First-principles data

At the r2SCAN+rVV10 with HSE06 band edges level, Cu(111) on top of tetragonal zirconia-structured ZrO₂(101) shows an electron barrier height of 1.75 eV. In the lab, Cu on ZrO2 shows a Schottky barrier for electrons of 3.25 eV (ALD film on (100) Si, internal photoemission).